DFT results

At the HSE06 ΔSCF on r²SCAN+rVV10 geometries level, a C atom (in C5H9N2, which has no bond to the surface; bonded to H and 2 N) of reacted 1,3-dimethylimidazol-2-ylidene (turned into C5H9N2 (with H from the slab, with no bond to the surface)) on Si(100)(2×1) with 0.5 ML OH and 0.5 ML H paired on each dimer, with OH confined to one side of the row (coverage = 0.85/nm2) (remark: other products may be lower; less sure, as electrons probably drifted into a level that the hole pulls down) shows a C 1s binding energy (referenced to the vacuum level of the adsorbate-free surface, calibrated to one measured line) of 292.08 eV.
At the DFT-PBEsol level, polar o-Hf0.5Zr0.5O2 with 12.5% of the cations replaced by Sm and 3.12% of the O sites left vacant as compensation (relaxed lattice parameters and positions (zero stress), one Hf14Zr14Sm4O62 SQS, no configurational averaging) (remark: the polar phase is strongly distorted) shows a ⟨ε^S⟩, static relative permittivity of 29.4, a clamped static relative permittivity along a (long axis) of 23.5, a strain-clamped static dielectric constant ε_bb of 30.3 and an ε_c at fixed strain (static, polar axis) of 34.5.
At the DFT-r2SCAN level, Al impurity at the (10-12) symmetric tilt boundary with [1-210] tilt axis in hexagonal close-packed Ru (solute replacing Ru at 1.9 Å from the GB plane, coverage of 1 atom per 0.69 nm²) (remark: this method missed its lab check) shows a ΔE_seg (bulk Ru substitutional reference, negative = exothermic segregation) of -0.22 eV.
According to DFT-r2SCAN, an O atom (bonded to 2 In and 1 Ga; 2.49 Å from the defect) at an O vacancy (charge +2; the missing O was bonded to 2 In and 2 Zn; nearest metals In at 2.2 Å, In at 2.4 Å, Zn at 2.7 Å, Zn at 2.9 Å and Zn at 3.1 Å) in a-InGaZnO4 obtained at a quenching rate of 270 K ps⁻¹ (remark: such values missed their lab check; a learned potential made the glass) has a ¹⁷O quadrupolar coupling constant C_Q of 4.43 MHz and a quadrupolar asymmetry of 0.66.
According to DFT-HSE06, P on N's site in wurtzite AlN (space group P63mc) (charge +3, spin 1/2, about C1 symmetry, nucleus: Al with 3 N at 1.83 to 1.86 Å and 1 P at 2.49 Å, 2.49 Å from the atom with the most spin) (remark: a lower, rearranged state exists; the isotropic part lacks core polarization) has a ²⁷Al isotropic hyperfine coupling constant of -1.83 MHz and a b(²⁷Al) = (A_∥ − A_iso)/2 of 6.65 MHz.
According to rev-vdW-DF2//r²SCAN+rVV10, (cyclopentadienyl)tris(dimethylamido)hafnium adsorbed on a full inhibitor layer of acetylacetone (enol) (bound by Hacac + NH2* → C5H7O2* + NH3; 3.4 per nm²) on amorphous Si3N4 with surface densities of 4.3 NH2 and 4.3 NH per nm² (lateral cell area: 1.16 nm²) (remark: not checked against measurements; one patch of a glass that a learned potential made; the slab has a lower form) has a molecular E_ads, negative for exothermic adsorption of -0.56 eV.
At the DFT (LDA) level, the antipolar Pbca phase of Hf0.5Zr0.5O2 with 6.25% of the cations replaced by Al, another 3.12% by Ce and 1.56% of the O atoms removed for charge compensation (relaxed lattice parameters and positions (zero stress), one Zr15Hf14Al2CeO63 SQS, no configurational averaging) (remark: not checked against measurements) shows an E − E_Pca2_1 of -9.3 meV per formula unit.
At the harmonic transition-state theory on optB88-vdW//rev-vdW-DF2 level, CN_ad → C_ad + N_ad on the (111) surface of Cu (remark: the same calculation in rev-vdW-DF2 missed its lab check on barriers; the surface itself rearranges) shows a log10 k_fwd (s⁻¹) at 200 °C of -29.9, a log10 k_fwd (s⁻¹) at 300 °C of -22.7 and a log10 k_fwd (s⁻¹) at 400 °C of -17.7.
At the binary-encounter-Bethe (BEB) theory on Hartree-Fock orbitals with an ωB97M-V threshold level, gaseous SnMe3(O2CH) (name: (formato)trimethyltin) (remark: not checked against measurements) shows an electron-impact TICS at 12 eV of 0.389 Å², an electron-impact TICS at 15 eV of 1.54 Å², an electron-impact TICS at 20 eV of 5.13 Å², an electron-impact TICS at 30 eV of 10.6 Å², an electron-impact TICS at 50 eV of 15.4 Å² and an electron-impact TICS at 70 eV of 16.5 Å².
At the r²SCAN+rVV10 level, (Y, Ta)-codoped t-Hf0.5Zr0.5O2 (P42/nmc) with dopants on 6.25% and 6.25% of cation sites, respectively (relaxed lattice parameters and positions (zero stress), one Hf14Zr14Y2Ta2O64 SQS, no configurational averaging) (remark: this method missed its lab check; linear only in small fields) shows a ⟨ε^S⟩, static relative permittivity of 53.9, a smallest principal value of ε_r^S (static) of 19.9, an intermediate principal low-frequency dielectric constant at constant strain, ionic plus electronic of 64.4 and a largest principal static dielectric constant at fixed strain of 77.4.
According to PBEsol on r²SCAN+rVV10 geometries, a vacuum-separated HfO2 (-111) slab containing 6 cation layers and constructed from the monoclinic structure (space group P21/c) (bare, doped with 1 N for O and 1 F for O per 44 Å² cell, dopants in the middle layers) (remark: not checked against measurements) has a solution energy (taking up HF and NH3 and giving off H2O) of 1.656 eV per N and an abs. change in face-to-face E_vac offset (doped vs. undoped) of 0.11 eV.
At the r²SCAN on r²SCAN+rVV10 geometries level, a surface F atom (bonded to O of the adsorbate; 1.4 Å above the adsorbate-free surface's top heavy atom) beside reacted atomic O (turned into FO (with F from the slab, on Al)) on fluorinated α-Al2O3(0001) surface with 15.3 bridging F atoms per nm² (coverage = 0.73/nm2) (remark: other products may be lower) shows a Q_Bader of F (ground state) of -0.16 e.
At the optB88-vdW//r²SCAN+rVV10 level, the reaction PH2(tBu) → C4H10P* + H* (by P-H scission, with the H going to the surface's O, opening one of the surface's Si-O bonds; PH2(tBu) = (tert-butyl)phosphine) on amorphous SiO2 surface with an OH density of 4.1 nm⁻² (lateral cell area: 1.45 nm²) (remark: r2SCAN+rVV10 missed its lab check on barriers; a lower path may exist; one patch of a glass that a learned potential made; the slab has a lower form) shows an energy barrier with respect to the adsorbed state of 2.52 eV and a transition-state energy relative to the separated reactants of 1.49 eV.
According to ωB97X-D3(BJ), gaseous Cr(PF3)⁻ (sextet, anion of: (trifluorophosphine)chromium) has a Cr Hirshfeld charge of -0.62 e, a PF3 Hirshfeld charge of -0.38 e, a Hirshfeld spin density on Cr of 4.53 and a Hirshfeld spin population on the trifluorophosphine ligand of 0.47.
At the PBE0-D3(BJ) on r²SCAN+rVV10 geometries level, the reaction Si-Si + NH3 → Si-NH2 + H-Si of one molecule with one Si-Si bond in hydrogenated amorphous silicon (a-Si:H) containing 10% hydrogen (H12Si108 supercell) (at one 2.45 Å bond picked for a low product, with the attacked Si bonded to 1 H and 3 Si, and the leaving Si to 4 Si at angles of 109°, 119° and 122° to the bond) (remark: a learned potential made the glass) shows a theoretical Γ-point band gap of the cell before the molecule is introduced of 2.33 eV, a theoretical HOMO–LUMO gap of the reactant-complex cell at Γ of 2.19 eV and a theoretical E_g(Γ) of the product cell of 2.33 eV.
At the PBE0-D3(BJ) level, the gas-phase reaction B(NEtMe)3 + H2S → B(NEtMe)2(SH) + HNEtMe (remark: not checked against measurements) shows a reaction enthalpy at 298 K of 14.3 kJ mol⁻¹ and an entropy of reaction, ΔS_rxn (T = 298 K, P = 1 bar) of 42 J/(mol K).
At the ωB97M-V//r²SCAN+rVV10 level, the reaction Hf(CH3)3* + F* + CH4(g) → Hf(CH3)4* + HF(g) at a top Hf atom (originally bonded to 6 F) on HfF4(100) surface (lateral cell area of 1.52 nm²) (remark: not checked against measurements) shows a reaction energy for uptake of the ligand of 2.99 eV.
At the transition-state theory on r²SCAN+rVV10 level, the reaction SiCl3* → SiCl2* + Cl* (decomposition of an adsorbed fragment; the group's Cl moves to a surface Ge atom that is two bonds from its site, and its Si atom bonds to a surface Ge atom that is two bonds from its site) at the two atoms of one dimer (Ge-SiCl3 and Ge-Cl) on otherwise clean silicon (001)-(2×1) surface whose top atomic layer is germanium (2.36 nm² slab cell) (remark: this method missed its lab check on barriers; a state with two lone dangling bonds may have a lower, spin-polarized form) shows a log10(k/s⁻¹) at 400 °C of 3.5, a log10(k/s⁻¹) at 600 °C of 5.7, a log10(k/s⁻¹) at 800 °C of 7.1 and a log10(k/s⁻¹) at 1000 °C of 8.1.
At the r²SCAN+rVV10 level, wz-GaN with a cation-site Er concentration of 33.3% (relaxed lattice parameters and positions (zero stress), one Ga32Er16N48 SQS, no configurational averaging) shows a mean net Bader charge of Ga of 1.62 e, a mean net Bader charge of Er of 1.91 e and a mean net Bader charge of N of -1.72 e.
According to one-shot HSE06 on r²SCAN+rVV10 orbitals and geometries, an isolated ZnO(10-10) slab of 6 cation planes built from the P6_3mc wurtzite phase (clean surface, 2×1 supercell) (remark: this method missed its lab check; the k-mesh can miss a band edge) has an ionization energy (IE) from the bulk VBM to the mean vacuum level of the two faces of 7.31 eV.
At the BEEF-vdW on rescaled rev-vdW-DF2 geometries level, F in place of one Rh atom 4.3 Å below the Rh(111) surface (remark: the same calculation in rev-vdW-DF2 missed its lab check on pure metals) shows a F_Rh defect formation energy with chemical potentials fixed by gas-phase HF minus ½ H2 for F and the elemental solid for Rh of 3.67 eV.
At the LC-ωPBE-D3(BJ)/SMD//B3LYP-D4 with no outer waters level, the aqueous conversion of [Pb(C6H4O2)(H2O)2] (distorted seesaw, singlet, ligand bound by 2 phenolic O) to [Pb(C6H4O2)(H2O)] (trigonal pyramidal, singlet, ligand bound by 2 phenolic O) (balanced by liquid water; ligand, in any protonation state: catecholate) (remark: not checked against measurements) shows a ΔG° at 25 °C of -7.6 kJ mol⁻¹.
At the r²SCAN-D4//ωB97X-D3(BJ) level, the gas-phase dissociation Sn(tBu)(NMe2) → Sn(tBu) + NMe2 (remark: not checked against measurements) shows a bond dissociation energy at 0 K of 2.50 eV.
At the DFT-HSE06 level, O vacancy in amorphous Ga–Zn–O with a cation ratio Ga:Zn of 1:1 (model 4 (162 atoms/cell), Fermi level at E_C, reservoir ½O2) (remark: a learned potential made the glass; not checked against measurements; corrected for the glass's own relaxation) shows a ΔE_f of the most stable configuration among the sites, q = +2 of 3.04 eV and a ΔE_f of the most stable configuration among the sites, q = 0 of 2.80 eV.